First-principles data

At the r²SCAN level, Fe2Ge(10-10) (P-62m) (5.7 Å thick film) shows a total magnetic moment per atom of 1.8 Bohr magnetons per atom.
According to r²SCAN, LiCeCu2P2(11-20) (P-3m1) (4.0 Å thick film) has a total magnetic moment per atom of 0.2 Bohr magnetons per atom.
At the HSEsol level, RuCo3(10-10) (P-3m1) (6.7 Å thick film) shows a total magnetic moment per atom of 1.5 Bohr magnetons per atom.
At the r²SCAN level, Fe3B(010) (Pnma) (9.8 Å thick film) shows a total magnetic moment per atom of 1.9 Bohr magnetons per atom.
At the LDA level, CrRu5Si4 (P4/mmm) (remark: not the ground state) shows a total magnetic moment per atom of 0.1 Bohr magnetons per atom.
According to HSE06, the (101) surface of Gd2CoAl4Ge2 (I4/mmm) (8.0 Å film) has a total magnetic moment per atom of 1.7 Bohr magnetons per atom.
According to PBEsol, Co5Pd3(11-20) (R3m) (3.9 Å thick film) has a total magnetic moment per atom of 1.3 Bohr magnetons per atom.
At the BEEF-vdW level, Ru3Ir2Co (P-3m1) shows a total magnetic moment per atom of 0.2 Bohr magnetons per atom.
According to HISS, BaCaFeN2 (C2/m) (remark: not the ground state) has a total magnetic moment per atom of 0.6 Bohr magnetons per atom.
At the HSE06 level, Fe6BGe2 (P-62m) shows a total magnetic moment per atom of 1.6 Bohr magnetons per atom.
At the r²SCAN level, the (100) surface of D022 VPd3 (I4/mmm) (5.7 Å film) (remark: not the ground state) shows a total magnetic moment per atom of 0.5 Bohr magnetons per atom.
At the PBEsol level, MgMnAu2(110) (P4/mmm) (4.5 Å thick film) shows a total magnetic moment per atom of 1.1 Bohr magnetons per atom.